DFT results

When orthorhombic La2GdHfO5N (Cmc2_1) is calculated with r2SCAN meta-GGA, the formation energy per atom is -3.34 eV/atom. When ZnIn2GeP4 (I-42m) is calculated with r²SCAN+rVV10, the formation energy per atom is -0.29 eV/atom.